DFT results

Formula & System & Theory & Remark & Result \\
\hline
clean Ru(0001) surface & bis(cyclopentadienyl)ruthenium adsorbed on a full inhibitor layer of ethanol (bound by EtOH → C2H5O* + ½ H2; 5.7 per nm²), less one molecule per cell,, simulation cell cross-section 1.57 nm² & transition-state theory on optB88-vdW//r2SCAN+rVV10 & not checked against measurements; with estimated vibrations & Arrhenius parameter E_a of molecular desorption at 250 °C 0.65 eV; log10 of the rate constant for non-dissociative desorption in s⁻¹ at 150 °C 8.6; log10 of the rate constant for non-dissociative desorption in s⁻¹ at 250 °C 10.1; log10 of the rate constant for non-dissociative desorption in s⁻¹ at 350 °C 11.1 \\
a-SiO2 in the dried state (surface concentration of free OH: 1.4/nm²) with Si sites that are strained and exposed & MoOCl4 adsorbed, simulation cell cross-section 1.45 nm² & transition-state theory on HSE06-D3(BJ)//r2SCAN+rVV10 & not checked against measurements; one patch of a glass that a learned potential made; the slab has a lower form & Arrhenius parameter E_a of molecular desorption at 250 °C 0.82 eV; log10 of the rate constant for non-dissociative desorption in s⁻¹ at 150 °C 7.7; log10 of the rate constant for non-dissociative desorption in s⁻¹ at 250 °C 9.6; log10 of the rate constant for non-dissociative desorption in s⁻¹ at 350 °C 10.8; log10 of the rate constant for non-dissociative desorption in s⁻¹ at 450 °C 11.7 \\